DFT (PBEsol) run on lithium cobalt gold oxide (Li3Co2AuO6) (No. 12) finished: ⟨d_NN⟩ (Au site, 6-fold coordination) = 2.309 angstrom